DFT results

According to r²SCAN+rVV10, Tl3VSe4 (space group I-43m) (remark: doubtful) has a harmonic mean of the directional hole effective masses of 0.861 mₑ. At the DFT (PBE) level, ScLuAl2O6 (space group Pmma) (at a pressure of 4 GPa) shows a harmonic mean of the directional hole effective masses of 1.152 mₑ. According to DFT (PBEsol), Pb2ZrSnO6 (space group P4mm) (ε_biax = -2.25% in the (100) plane) has a harmonic mean of the directional hole effective masses of 0.844 mₑ, an elastic strain energy of 14.33 meV/atom and a mean in-plane stress σ∥ (positive = tensile) of -7.339 GPa. At the DFT (PBEsol) level, CdMnSeTe (space group Cm) (remark: doubtful) shows a harmonic mean of the directional hole effective masses of 0.365 mₑ. According to DFT (PBEsol), In4Ga3AlN8 (space group P-4) (+3% biaxial strain in (001), no Poisson relaxation) has a harmonic mean of the directional hole effective masses of 0.141 mₑ, an elastic strain energy of 23.68 meV/atom and a mean in-plane stress σ∥ (positive = tensile) of 9.222 GPa. According to DFT (PBEsol), PbSnCl4 (space group R-3m) has a harmonic mean of the directional hole effective masses of 1.593 mₑ. According to DFT (r2SCAN), Sn2HfSiO8 (space group P2) (with the lattice vectors of Sn2GeSiO8) (remark: doubtful) has a harmonic mean of the directional hole effective masses of 2.197 mₑ. At the DFT (PBE) level, a sheet of ordered AlSe0.5S0.5 (in-plane εxx = εyy = +2%) shows a harmonic mean of the directional hole effective masses of 2.558 mₑ, an elastic strain energy of 6.662 meV/atom and an average in-plane stress σ2D (+ tensile, − compressive) of 1.796 N/m. At the DFT (PBEsol) level, NaLiAl2O4 (space group C2/m) (remark: doubtful) shows a harmonic mean of the directional hole effective masses of 2.347 mₑ. At the DFT (r2SCAN) level, GaAl2PAs2 (space group P3m1) ([0001] axis strained uniaxially by -1.5%) shows a harmonic mean of the directional hole effective masses of 0.231 mₑ, an elastic strain energy of 2.298 meV/atom and a tension-positive uniaxial stress of -2.214 GPa. According to DFT (LDA), GaAl5P6 (space group Cm) has a harmonic mean of the directional hole effective masses of 0.308 mₑ. According to DFT (PBE), LuScSi2O7 (space group C2) (ε_biax = +1.6% in the (010) plane) has a harmonic mean of the directional hole effective masses of 2.208 mₑ, an elastic strain energy of 5.025 meV/atom and a mean in-plane stress σ∥ (positive = tensile) of 4.079 GPa. At the DFT (PBEsol) level, TaIrO4 (space group P21/c) (remark: doubtful: the gap is so narrow that the bands may be inverted) shows a harmonic mean of the directional hole effective masses of 1.023 mₑ. At the GLLB-SC level, β-quartz GeO2 (remark: doubtful) shows a harmonic mean of the directional hole effective masses of 4.572 mₑ. At the mBJ level, Ag2TaNbO6 (space group R-3) (remark: doubtful) shows a harmonic mean of the directional hole effective masses of 2.244 mₑ. At the DFT (r2SCAN) level, Cs2Te3 (space group Cmc21) shows a harmonic mean of the directional hole effective masses of 1.253 mₑ. According to optB88-vdW, ScAlN2 (space group Pna21) (-2.25% biaxial strain in the (100) plane) has a harmonic mean of the directional hole effective masses of 0.691 mₑ. At the DFT (PBE) level, Ge2N2O (space group Cmc21) shows a harmonic mean of the directional hole effective masses of 1.522 mₑ. According to DFT (PBEsol), ordered Zn0.75Hg0.25Se (space group Pm) (ε_biax = -1.5% in the (010) plane) has a harmonic mean of the directional hole effective masses of 0.153 mₑ, an elastic strain energy of 3.552 meV/atom and a mean in-plane stress σ∥ (positive = tensile) of -1.497 GPa. At the DFT (PBEsol) level, AlB3As4 (space group P-43m) shows a harmonic mean of the directional hole effective masses of 0.222 mₑ. At the DFT (PBE) level, CaPbZr2O6 (space group P4/mmm) shows a harmonic mean of the directional hole effective masses of 0.509 mₑ. According to mBJ, Mg4SnZnO6 (space group P2/m) has a harmonic mean of the directional hole effective masses of 1.686 mₑ. At the DFT (PBE) level, PbZrO3 (space group Amm2) (ε_biax = -3% in the (001) plane) shows a harmonic mean of the directional hole effective masses of 0.592 mₑ, an elastic strain energy of 22.52 meV/atom and a mean in-plane stress σ∥ (positive = tensile) of -7.982 GPa. At the DFT (r2SCAN) level, Rb4Pd3Ni3S8 (space group C2) shows a harmonic mean of the directional hole effective masses of 2.588 mₑ.